First-principles data

InGaZnO4 in the amorphous phase, nearest metal to an H on metal at interstitial H (charge -1) by HSE06 ΔSCF on r2SCAN geometries (remark: not checked against measurements; a learned potential made the glass; some sites aren't minima in HSE06; some sites include a lasting rearrangement of the glass; most sites probably have a lower form) -> scatter (1σ) of the core-level Ga 2p binding-energy shift (over 17 sites where that is Ga) 0.26 eV